{"formula": "α-alumina", "sg": "R3̄c", "case": "vacancy–nitrogen defect pair (V_{O}–N_{O}), N↑ − N↓ equivalent to 0 μB at q = +1 and 1 μB at q = 0", "xc": "hybrid DFT (HSE06)", "remark": "such values missed their lab check", "relaxation energy (charge +1, from the geometry of charge 0) [eV]": 1.50, "Huang Rhys factor (charge +1, from the geometry of charge 0)": 25, "effective phonon energy (charge +1, along the +1/0 configuration coordinate) [meV]": 52, "relaxation energy (charge 0, from the geometry of charge +1) [eV]": 1.52, "Huang Rhys factor (charge 0, from the geometry of charge +1)": 25, "effective phonon energy (charge 0, along the +1/0 configuration coordinate) [meV]": 52}
{"formula": "free-standing (010) slab of monoclinic (P21/c) Hf₀.₅Zr₀.₅O₂ with 5 cation layers", "case": "Hf and Zr ordered on alternating planes, unpassivated", "xc": "one-shot HSE06 on r2SCAN+rVV10 orbitals and geometries", "remark": "not checked against measurements; the k-mesh can miss a band edge", "ionisation energy (mean of both faces) [eV]": 8.86, "electron affinity (mean of both faces) [eV]": 3.97}
{"formula": "Si-Si bond oxidation of Si(OH)₃-Si(OH)₃ (silicon cluster model) by HO₂⁻ in aqueous solution", "case": "3 additional explicit water molecules, 1 M etchant, stepwise oxidation", "xc": "ωB97M-V/SMD//B3LYP-D4", "remark": "this method missed its lab check", "gas-phase electronic part of the Gibbs energy barrier at 25 °C [kJ/mol]": 34.9, "continuum solvation part of the Gibbs energy barrier at 25 °C [kJ/mol]": -0.2, "zero-point part of the Gibbs energy barrier at 25 °C [kJ/mol]": -7.9, "thermal enthalpy part of the Gibbs energy barrier at 25 °C [kJ/mol]": 2.2, "entropic (-TΔS) part of the Gibbs energy barrier at 25 °C [kJ/mol]": -3.7}
{"formula": "TaN", "sg": "P-62m", "case": "Sn migration by the interstitial mechanism", "xc": "optB86b-vdW on r2SCAN geometries", "remark": "not checked against measurements", "migration barrier (along [001]) [eV]": 3.17, "upper bound on the migration barrier (in all three dimensions) [eV]": 3.94}
{"formula": "Al(Me-amd)(CH₃)₂ adsorbed on Al-terminated NiAl(100)", "case": "Me-amd: N,N'-dimethylacetamidinate", "xc": "rev-vdW-DF2", "remark": "this method missed its lab check; some starts fell apart, so it may be short-lived", "adsorption energy (negative if bound) [eV]": -3.07, "formation energy (against Al(s), CH4(g), NH3(g) and H2(g)) [eV]": 1.52}
{"formula": "rutile titanium dioxide", "sg": "P4₂/mnm", "case": "nickel incorporated on the titanium sublattice, N↑ − N↓ equivalent to 0 μB at q = 0 and 1 μB at q = -1", "xc": "DD-r2SCAN", "remark": "the same atoms are lower as another defect; the spin is unsure; a lower electronic state was found; depends on the cell's size; such values missed their lab check", "relaxation energy (charge 0, from the geometry of charge -1) [eV]": 0.99, "Huang Rhys factor (charge 0, from the geometry of charge -1)": 27, "effective phonon energy (charge 0, along the 0/-1 configuration coordinate) [meV]": 30, "relaxation energy (charge -1, from the geometry of charge 0) [eV]": 1.04, "Huang Rhys factor (charge -1, from the geometry of charge 0)": 27, "effective phonon energy (charge -1, along the 0/-1 configuration coordinate) [meV]": 32}
{"formula": "amorphous 2:3:1 indium-gallium-zinc oxide", "case": "O atom (neighbours Ga at 1.88 Å (which has 4 O), In at 2.05 Å (5 O), In at 2.36 Å (7 O), In at 2.44 Å (6 O); 2.31 Å from the defect) at an O vacancy (charge +2; the missing O was bonded to 3 In and 1 Ga; nearest metals In at 2.4 Å, In at 2.4 Å, In at 2.5 Å, Ga at 2.6 Å and Ga at 2.6 Å), 1 eV smearing, energy calibration from the experimental ZnO peak position", "xc": "LAK with a full core hole on r2SCAN geometries", "remark": "not checked against measurements; a learned potential made the glass; includes a lasting rearrangement of the glass", "peak cross-section of the O K-edge absorption (1st of 4 peaks) [Mb]": 1.17, "peak cross-section of the O K-edge absorption (2nd of 4 peaks) [Mb]": 0.83, "peak cross-section of the O K-edge absorption (3rd of 4 peaks) [Mb]": 0.66, "peak cross-section of the O K-edge absorption (4th of 4 peaks) [Mb]": 0.39}
{"formula": "wurtzite zinc oxide", "sg": "P6₃mc", "case": "sodium–sodium defect pair (Na_{Zn}–Na_{Zn}), charge -1, spin 1/2, about Cs symmetry, nucleus: Na with 4 O at 2.15 to 2.25 Å, part of the defect, 2.25 Å from the atom with the most spin", "xc": "DD-PBE0 on HSE06 geometries", "remark": "the isotropic part lacks core polarization", "isotropic ²³Na hyperfine coupling a [MHz]": -4.63, "axial ²³Na hyperfine coupling b (A∥ = a + 2b) [MHz]": 3.74}
{"formula": "amorphous indium zinc oxide with an atomic In:Zn ratio of 1:1", "case": "O atom (bonded to 2 In and 1 Zn; 3.85 Å from the defect) at an O vacancy (charge +2; the missing O was bonded to 1 In and 2 Zn; nearest metals Zn at 2.0 Å, Zn at 2.1 Å, In at 2.2 Å, Zn at 3.4 Å and Zn at 3.6 Å)", "xc": "DFT (r2SCAN)", "remark": "not checked against measurements; a learned potential made the glass; without the cell's charged background, about 0.2 eV higher per unit of positive charge; with the core hole its sign may differ", "initial-state O 1s binding-energy shift (relative to its element's mean in the defect-free film) [eV]": -0.07, "initial-state O 1s binding-energy shift (relative to the same atom without the defect) [eV]": 0.17}
{"formula": "Pca2₁ Hf₀.₅Zr₀.₅O₂ with 12.5% Ce on the cation sites", "case": "(001) film with ε_xx = ε_yy = -2% in the film plane, one Hf₁₄Zr₁₄Ce₄O₆₄ SQS supercell, homogeneous reversal, former spacer layers carrying the polarization afterwards and former polar layers acting as spacers", "xc": "DFT (LDA)", "remark": "the same calculation in r2SCAN+rVV10 missed its lab check; real films switch at far lower fields", "intrinsic coercive field from the path's steepest slope (forward) [MV/cm]": 8.4, "intrinsic coercive field from the path's steepest slope (backward) [MV/cm]": 6.5}
{"formula": "1L-NbOI₂ (NbOI₂-type)", "case": "+4% uniaxial strain along the halogen-bridged direction with the perpendicular axis clamped, polar-start relaxation", "xc": "PBEsol with spin-orbit coupling", "remark": "not checked against measurements; it has no polar well", "valence band maximum relative to the vacuum above (at X) [eV]": -5.154, "conduction band minimum relative to the vacuum above (at Γ) [eV]": -4.632}
{"formula": "clean GaAs(110)", "case": "O atom (bonded to Ru) of intact adsorbed RuO4, at a coverage of 0.74/nm²", "xc": "HSE06 ΔSCF on r2SCAN+rVV10 geometries", "remark": "not checked against measurements; partly dissociated, with a bond stretched by over 18%; a bond of the surface opens; less sure, as electrons probably drifted into a level that the hole pulls down", "core-level O 1s binding-energy shift (relative to O bonded to Ru in gaseous RuO4) [eV]": -3.84}
{"formula": "Al substituting for Ni at the Σ3 (111)[1-10] symmetric tilt grain boundary in fluorite NiSi2", "case": "most stable site, one solute atom per 0.88 nm²", "xc": "DFT (r2SCAN)", "shortest Al-Ni distance from the solute [Å]": 2.43, "shortest Al-Si distance from the solute [Å]": 2.50, "Bader charge of the Al solute [e]": 1.90, "Voronoi volume of the Al solute [Å³]": 17.3}
{"formula": "hydroxylated monoclinic HfO2(001), with 7.6 bridging OH per nm²", "case": "reaction O-H* + SiH3(NiPr2) → O-SiH3* + HNiPr2 (first ligand exchange), 1.06 nm² cell", "xc": "r2SCAN+rVV10", "remark": "not checked against measurements", "adsorption energy before reaction (negative if bound) [eV]": -1.10, "reaction energy (from the separated reactants to the separated products, at the best site found) [eV]": -0.94}
{"formula": "Cl diffusion along the coincidence interface of Cu(111) with β-Si3N4(0001)", "case": "matched at 9:1 surface cells, rotated by 0°, Si3N4 strained by -0.3% and -0.3%", "xc": "DFT-PBEsol", "remark": "the same calculation in r2SCAN missed its lab check; an idealized interface", "segregation energy from its most stable site in bulk Cu (negative if bound) [eV]": -1.40}
{"formula": "methyl-terminated OSG (SiCOH) with Me/Si = 1.0 (Si₂₂C₂₂O₃₃H₆₆ cell)", "case": "reaction Si-CH3 + CH3OH → Si-OCH3 + CH4 of one molecule with one Si-CH3 bond, attack on Si bonded to 3 O and 1 C, cleaving one typical 1.84 Å bond to C that carries 3 H and 1 Si, at 110°, 111° and 113° to that bond", "xc": "PBE0-D3(BJ) on r2SCAN+rVV10 geometries", "remark": "the same calculation in r2SCAN+rVV10 missed its lab check on reaction energies; the glass is a bond-switching model", "reaction energy (from the free gas and the empty glass, with the by-product removed to the gas, negative if favourable) [eV]": -1.15}
{"formula": "β-Si₃N₄(0001) surface terminated with 6.0 NH₂ and 6.0 NH per nm²", "case": "band of the symmetric N-H stretch of weakly hydrogen-bonded NH2 bonded to Si (one mode per cell) at the reacting site after the step N-HfCl3* + N2H4 → N-HfCl2(NHNH2)* + HCl (earlier: HfCl4 binds at N-H and loses Cl as HCl), cell area 1.5 nm²", "xc": "rev-vdW-DF2", "remark": "the product may have lower forms", "mean length of the stretching bonds [Å]": 1.020}
{"formula": "α-In2Se3-type monolayer of Al2Se3 in its polar form", "case": "fourfold-coordinated metal beneath, sixfold above, external out-of-plane field D/ε0, positive upward, fixed geometry", "xc": "HSE06 on r2SCAN+rVV10 geometries", "remark": "not checked against measurements", "out-of-plane electronic polarizability per area over ε0 (slope of the potential step against the field) [Å]": 7.80}
{"formula": "the aqueous cleavage of the Si-N bond of Si(NH2)3-NH2 (a cluster model of silicon nitride) by H3PO4", "case": "4 further explicit waters, etchant at 1 mol/L, associative path", "xc": "ωB97M-V/SMD//B3LYP-D4", "remark": "this method missed its lab check; ωB97M-V's Si-N barriers are far below those from measured etch rates", "Gibbs energy barrier at 25 °C (largest rise from the reactants or any minimum reached first) [kJ/mol]": 49.6, "log10 of the Eyring rate per bond in s⁻¹ (25 °C, 1 mol/L of etchant)": 4.1}
{"formula": "In at the coincidence interface of Cu(111) with C-terminated 3C-SiC(-1-1-1)", "case": "one solute atom per 0.72 nm², matched at 13:9 surface cells, rotated by 13.9°, SiC strained by -1.4% and -1.4%", "xc": "DFT (r2SCAN)", "remark": "not checked against measurements; an idealized interface, with no sites tried inside the SiC", "segregation energy from a substitutional site in bulk Cu (negative if bound) (most stable site) [eV]": -0.12}
{"formula": "reaction H2* → 2 H* on Si-terminated IrSi(011) (axes b < a < c) precovered with 15.3 Si per nm²", "case": "surface cell area 1.57 nm²", "xc": "rev-vdW-DF2", "remark": "not checked against measurements; a stray imaginary mode, so a lower structure may lie near; the surface itself rearranges; the layer is metastable", "reaction energy (each species adsorbed separately) [eV]": -1.52}
{"formula": "dissociation step *CCC → *C2 + *C on the (110) facet of RuAl terminated by both Al and Ru", "xc": "harmonic transition-state theory on rev-vdW-DF2", "remark": "this method missed its lab check on barriers", "log10 of the forward rate constant in s⁻¹ (200 °C)": 2.8, "log10 of the forward rate constant in s⁻¹ (300 °C)": 4.6, "log10 of the forward rate constant in s⁻¹ (400 °C)": 5.9, "log10 of the backward rate constant in s⁻¹ (300 °C, per site at unit coverages)": 1.5}
{"formula": "molybdenum", "sg": "Im3̄m", "case": "Cu_Mo + C_i defect complex, 108-atom host supercell", "xc": "RPBE on rescaled r2SCAN geometries", "remark": "not checked against measurements; the interaction reaches far, so further shells and periodic images may matter; only an order of magnitude, with no vibrational entropy", "log10 of the equilibrium pairing constant (the pairs' concentration over the product of the lone atoms', all per host atom, in dilute solution at 100 °C)": 8.8, "log10 of the equilibrium pairing constant (the pairs' concentration over the product of the lone atoms', all per host atom, in dilute solution at 400 °C)": 5.0}
{"formula": "A-lanthanum oxide", "case": "silicon–nitrogen defect pair (Si_{La}–N_{O}), C1-symmetric defect at the 4-fold O site, q = +3", "xc": "PBEsol at r2SCAN's lattice", "bond length N-O (at the defect) [Å]": 1.362, "mean distance from Si to 3 O neighbours (for the defect's Si) [Å]": 1.652}
{"formula": "clean In₀.₅Ga₀.₅As(110)", "case": "surface In atom (bonded to 3 As, and to 2 F of the adsorbate; 2.4 Å below the adsorbate-free surface's top heavy atom) beside reacted ClF3 (split into Cl (on As and In), F (on Ga), F (on In) and F (on Ga and In)), at a coverage of 0.69/nm²", "xc": "HSE06 ΔSCF on r2SCAN+rVV10 geometries", "remark": "its lab check passed, but had no case like this; the alloy is an ordered stand-in; other products may be lower", "core-level In 3d5/2 binding-energy shift (relative to the substrate's own line) [eV]": 0.25}
{"formula": "gaseous NbCl5(py)", "case": "name: pentachloro(pyridine)niobium", "xc": "binary-encounter-Bethe (BEB) theory on Hartree-Fock orbitals with an ωB97M-V threshold", "remark": "not checked against measurements", "electron-impact ionization rate coefficient (Maxwellian electrons, kT = 2 eV) [m³/s]": 4.5e-16, "electron-impact ionization rate coefficient (Maxwellian electrons, kT = 3 eV) [m³/s]": 4.5e-15, "electron-impact ionization rate coefficient (Maxwellian electrons, kT = 5 eV) [m³/s]": 3.4e-14, "electron-impact ionization rate coefficient (Maxwellian electrons, kT = 10 eV) [m³/s]": 1.9e-13}
{"formula": "TiAl", "sg": "P4/mmm", "case": "L10 structure, in tension along [110], other stresses relaxed", "xc": "DFT (r2SCAN)", "remark": "past the first instability in r2SCAN", "strain energy (at 7.5% tensile strain) [meV/atom]": 37.0, "strain energy (at 10% tensile strain) [meV/atom]": 59.3, "strain energy (at 12.5% tensile strain) [meV/atom]": 83.6, "strain energy (at 13.9% tensile strain) [meV/atom]": 98.0, "strain energy (at 15% tensile strain) [meV/atom]": 108.6, "strain energy (at 15.6% tensile strain) [meV/atom]": 114.6}
{"formula": "gaseous Ru(dmbd)", "case": "name: (2,3-dimethylbutadiene)ruthenium", "xc": "G0W0@ωB97X-D3(BJ)//ωB97X-D3(BJ)", "remark": "not checked against measurements", "binding energy of occupied level 7 (counted from the highest, with levels of like energy grouped) [eV]": 12.4, "binding energy of occupied level 8 (counted from the highest, with levels of like energy grouped) [eV]": 12.9, "binding energy of occupied level 9 (counted from the highest, with levels of like energy grouped) [eV]": 13.4, "binding energy of occupied level 10 (counted from the highest, with levels of like energy grouped) [eV]": 14.1, "binding energy of occupied level 11 (counted from the highest, with levels of like energy grouped) [eV]": 14.7, "binding energy of occupied level 12 (counted from the highest, with levels of like energy grouped) [eV]": 15.0}
{"formula": "polar Pca2₁ ZrO₂ containing Ba on 6.25% of cation sites together with compensating O-site vacancies on 3.12% of O sites", "case": "(001) film, 0% biaxial strain, Zr₃₀Ba₂O₆₂ SQS cell, homogeneous polarization switching via Pbcm with O crossing the cation planes", "xc": "r2SCAN+rVV10", "remark": "this method missed its lab check; real films switch at far lower fields", "intrinsic coercive field from the path's steepest slope (forward) [MV/cm]": 14.8, "intrinsic coercive field from the path's steepest slope (backward) [MV/cm]": 14.6}
{"formula": "hydroxylated bixbyite In2O3(111), with 3.4 bridging OH per nm²", "case": "C atom (in C9H21O3Ti; bonded to H, O and 2 C; one of 3 alike) of the adsorbed product of the step O-H* + Ti(OiPr)4 → O-Ti(OiPr)3* + iPrOH, coverage 0.56 per nm²", "xc": "r2SCAN ΔSCF on r2SCAN+rVV10 geometries", "remark": "not checked against measurements; the product may have lower forms", "core-level C 1s binding-energy shift (relative to C bonded to H, O and 2 C in gaseous Ti(OiPr)4) [eV]": -0.93, "initial-state part of the C 1s shift (relative to C bonded to H, O and 2 C in gaseous Ti(OiPr)4) [eV]": 0.11, "final-state (screening) part of the C 1s shift (relative to C bonded to H, O and 2 C in gaseous Ti(OiPr)4) [eV]": -1.04}
{"formula": "(101) surface of α-cristobalite SiO₂ with 4.9 Q³ silanols/nm²", "case": "band of the bend of CH bonded to two C and O (mixed with the umbrella of CH3 bonded to C; 6 modes per cell) at the reacting site after the step O-H* + Hf(OiPr)4 → O-Hf(OiPr)3* + iPrOH, cell area 1.6 nm²", "xc": "r2SCAN+rVV10", "remark": "not checked against measurements; the product may have lower forms", "infrared intensity (per cell, field normal to the surface) [km/mol]": 5.7}
{"formula": "amorphous In-Ga oxide (In:Ga = 1:5)", "case": "O atom (neighbours Ga at 1.93 Å (which has 5 O), Ga at 1.96 Å (4 O), In at 2.10 Å (6 O), In at 2.28 Å (6 O); 3.58 Å from the defect) at an O vacancy (charge +2; the missing O was bonded to 3 Ga; nearest metals Ga at 1.6 Å, Ga at 2.4 Å, Ga at 3.1 Å, In at 3.3 Å and Ga at 3.6 Å), 1 eV broadening, energy scale calibrated to ZnO's measured peak", "xc": "r2SCAN with half a core hole", "remark": "not checked against measurements; a learned potential made the glass; includes a lasting rearrangement of the glass", "peak cross-section of the O K-edge absorption (1st of 4 peaks) [Mb]": 1.15, "peak cross-section of the O K-edge absorption (2nd of 4 peaks) [Mb]": 0.97, "peak cross-section of the O K-edge absorption (3rd of 4 peaks) [Mb]": 0.88, "peak cross-section of the O K-edge absorption (4th of 4 peaks) [Mb]": 0.46}